Simulation summary

When MgCdZn4O6 [P3, trigonal] (under biaxial strain of -3% in the (0001) plane) is calculated with MACE-MPA-0 (machine-learned potential), the total energy per atom referenced to zero strain is 13.76 meV atom⁻¹ and the direction-averaged in-plane stress σip (positive for tension) is -5.881 GPa.
When Al4SiO8 [C2/m, monoclinic] (under biaxial strain of -3.6% in the (001) plane) is calculated with PET-OMat-S+D3(BJ) (machine-learned potential), the total energy per atom referenced to zero strain is 26.92 meV atom⁻¹ and the direction-averaged in-plane stress σip (positive for tension) is -11.17 GPa.
We ran r²SCAN+SOC on tetragonal InTe [I4/mcm] (-1.6% biaxial strain in the (100) plane) and found that its total energy per atom referenced to zero strain is 2.650 meV atom⁻¹ and its direction-averaged in-plane stress σip (positive for tension) is -0.816 GPa.
When alpha-tungstic oxide [P4/nmm, tetragonal] (+4.5% [100]/[001] shear strain) is calculated with GGA-PBEsol, the total energy per atom referenced to zero strain is 5.360 meV atom⁻¹ and the shearing stress is 2.727 GPa.